DFT results

Compound, Space group, Case, Theory, Result
bixbyite In2O3, Ia-3, "B on In's site, C2-symmetric In site, charge +3, 1 unpaired electron, B relaxed off the site", DFT-r2SCAN, d(B–O) for the nearest O atom among the neighbours of B and of its original site 1.44 Å; stretching constant k(B–O) for the nearest O among atoms neighboring B or its starting site 14.0 eV/Å²; distance r(B–O) to the 2nd nearest of the O atoms adjacent to B or to its site before relaxation 1.48 Å; B–O stretching force constant for the 2nd nearest O atom among the neighbors of B and of its initial site 8.8 eV/Å²; interatomic distance from B to its 3rd nearest O among the neighbours of B and of its original site 1.51 Å; k_stretch(B–O) for the 3rd closest O to B among those adjacent to it or to its initial site 6.5 eV/Å²
wurtzite BeO, P6₃mc, "point defect Bᵢ, q = +3", DFT-r2SCAN, dNN(B–O) 1.46 Å; k_stretch(B–O) for the nearest O 12.3 eV/Å²; distance between B and its 2nd closest neighboring O atom 1.48 Å; bond-stretching force constant between boron and its 2nd closest oxygen atom 9.9 eV/Å²; B–O distance (3rd nearest O atom) 1.53 Å; B–O bond-stretching force constant k (3rd closest O atom) 5.9 eV/Å²